DFT results

## Y2RhCdAl4 (Amm2)
PBEsol results
resistivity ρ at 300 K: 39.1 μΩ cm

## C1 Mg1 Zr2 (No. 166), fixed MgTi2C cell
r2SCAN results
resistivity ρ at 300 K: 14.4 μΩ cm

## Mo1 Pt1 Zr2 (No. 225)
PBEsol results
resistivity ρ at 300 K: 11.9 μΩ cm

## HfZrGe (P4/nmm)
r2SCAN results
resistivity ρ at 300 K: 37.8 μΩ cm

## VZn3Cu2 (P4/mmm)
r2SCAN results
resistivity ρ at 300 K: 11.2 μΩ cm

## Al2 Co1 Ti1 (No. 123)
PBEsol results
resistivity ρ at 300 K: 16.2 μΩ cm

## As2 Rh1 Ru1 Sr1 (No. 119)
r2SCAN results
resistivity ρ at 300 K: 42.5 μΩ cm

## Hf1 N4 Nb1 V2 (No. 156)
r2SCAN results
resistivity ρ at 300 K: 35.6 μΩ cm

## Ir3 Mo4 Pt1 (No. 35)
r2SCAN results
resistivity ρ at 300 K: 12.5 μΩ cm

## copper (Cu), ε_[001] = +2%, uniaxial
PBEsol results
resistivity ρ at 300 K: 1.7 μΩ cm
expt.: unstrained Cu (fcc, Fm-3m): resistivity = 1.724 μΩ cm

## Al3 Co1 Nb3 Si2 (No. 189)
r2SCAN results
resistivity ρ at 300 K: 50.7 μΩ cm

## Ge2 Mo3 V3 (No. 155)
PBEsol results
resistivity ρ at 300 K: 44.4 μΩ cm

## Cu1 In1 Pt2 (No. 47)
r2SCAN results
resistivity ρ at 300 K: 4.0 μΩ cm

## Sn1 Ti2 V1 (No. 123)
r2SCAN results
resistivity ρ at 300 K: 49.0 μΩ cm

## Ag2 Cu1 Rh1 (No. 99), fixed Ir2RhCu cell
PBEsol results
resistivity ρ at 300 K: 11.6 μΩ cm

## Ir1 Ru1 Si2 Y1 (No. 119)
r2SCAN results
resistivity ρ at 300 K: 10.9 μΩ cm

## B4 Y1 Zr1 (No. 191), m/n superlattice, m = 2, n = 2
r2SCAN results
resistivity ρ at 300 K: 15.5 μΩ cm

## C1 Si1 V2 (No. 31), fixed Mo2CSi cell
r2SCAN results
resistivity ρ at 300 K: 53.3 μΩ cm

## Al7 Mo1 (No. 10)
PBEsol results
resistivity ρ at 300 K: 25.0 μΩ cm

## HfTaB4 (P6/mmm)
r2SCAN results
resistivity ρ at 300 K: 6.4 μΩ cm

## Cr3Si-type V3Ni
PBEsol results
resistivity ρ at 300 K: 112.2 μΩ cm

## Ca2 Ga1 Pt2 (No. 71)
r2SCAN results
resistivity ρ at 300 K: 18.8 μΩ cm

## Ge2 Nb1 Si2 Ta1 (No. 12)
PBEsol results
resistivity ρ at 300 K: 11.0 μΩ cm

## Al3 Ti4 (No. 191)
r2SCAN results
resistivity ρ at 300 K: 23.4 μΩ cm